ordered Ga0.2Al0.8P(100) surface [I-4, No. 82], 13.0 Å film / MS2 / calculated band-gap energy: 1.1 eV
ordered Mg0.25Zn0.75O(010) surface [Cm, No. 8], 6.5 Å film / DFT-PBEsol / mean nearest-neighbour (NN) spacing: 1.905 Å / film thickness t from the outermost nuclear positions: 5.003 Å / minimum interatomic distance: 1.863 Å
Mg1 O6 Si2 Zn1 [R3, No. 146] / DFT-PBEsol / lattice parameter a: 4.751 Å / cell length c: 13.70 Å
AlGaCO [Pm] / MACE-MPA-0 (machine-learned potential) (remark: doubtful: it includes the strain energy of another functional's geometry) / enthalpy of formation: -0.9 eV/atom